r2SCAN run on YRh4Ga2Al (space group R-3m) finished: imaginary part of the interband dielectric function at 0.5 eV = 21, imaginary part of the interband dielectric function at 0.75 eV = 24, imaginary part of the interband dielectric function at 1 eV = 26, imaginary part of the interband dielectric function at 1.25 eV = 30, imaginary part of the interband dielectric function at 1.5 eV = 26, imaginary part of the interband dielectric function at 2 eV = 20
r2SCAN run on tetragonal IrPd2Rh5 (space group I4/mmm) finished: imaginary part of the interband dielectric function at 3 eV = 15, imaginary part of the interband dielectric function at 5 eV = 4.1